Computed values

With HSE06 on r2SCAN geometries, we obtain for an O atom (bonded to 2 Ga and 1 Zn; 3.85 Å from the defect) at interstitial H (charge -1; as a hydroxyl; nearest metals Ga at 2.4 Å, In at 2.6 Å, In at 2.7 Å, Ga at 2.7 Å and Ga at 2.9 Å) in amorphous InGaZnO4 of low density (5.53 g/cm³) (remark: such values missed their lab check; a learned potential made the glass; metals trap two of the electrons, and in HSE06 such forms are almost never as stable as charge +1) a C_Q(¹⁷O) of 6.17 MHz.